Calculated properties

formula  system  functional  remark  onset of the O K-edge absorption (where the cross-section reaches 0.25 Mb) [eV]  centroid of the O K-edge absorption (over 528 to 548 eV) [eV]  peak energy of the O K-edge absorption (1st of 2 peaks) [eV]  peak energy of the O K-edge absorption (2nd of 2 peaks) [eV]
low-density a-InGaZnO4 model with ρ = 5.24 g·cm⁻³  O atom (of a hydroxyl; neighbours Ga at 2.02 Å (which has 5 O), In at 2.06 Å (5 O); H at 0.981 Å; 0.98 Å from the defect) at interstitial H (charge +1; as a hydroxyl; nearest metals Ga at 2.5 Å, Ga at 2.6 Å, Zn at 2.6 Å, In at 2.7 Å and Ga at 2.9 Å), broadening = 1 eV, energy calibrated to expt. ZnO peak  r2SCAN with half a core hole  such values missed their lab check; a learned potential made the glass  532.71  540.41  534.3  541.0